amorphous 1:1:4 indium-gallium-zinc oxide, Ga atom (bonded to 4 O; 3.17 Å from the defect) at interstitial H (charge -1; as a hydroxyl; nearest metals Zn at 2.5 Å, Zn at 2.5 Å, Zn at 2.5 Å, Zn at 2.6 Å and Zn at 3.1 Å) by LAK on r2SCAN geometries (remark: such values missed their lab check; a learned potential made the glass; metals trap two of the electrons, and in HSE06 such forms are almost never as stable as charge +1) -> gallium-71 quadrupolar coupling C_Q -7.6 MHz
a-Al2O3 (7.2 OH/nm²), WF6 adsorbed, A = 1.11 nm² per cell by transition-state theory on r2SCAN+rVV10 (remark: not checked against measurements; includes a surface proton's move; one patch of a glass that a learned potential made; the slab has a lower form) -> Arrhenius E_des for intact molecular desorption at 250 °C 1.83 eV, log10(ν_des / s⁻¹) for desorption of the intact molecule at 250 °C 18.6, common logarithm of k_des in s⁻¹ for the molecularly adsorbed species leaving intact at 150 °C -3.2, common logarithm of k_des in s⁻¹ for the molecularly adsorbed species leaving intact at 250 °C 0.9, common logarithm of k_des in s⁻¹ for the molecularly adsorbed species leaving intact at 350 °C 3.8, common logarithm of k_des in s⁻¹ for the molecularly adsorbed species leaving intact at 450 °C 5.8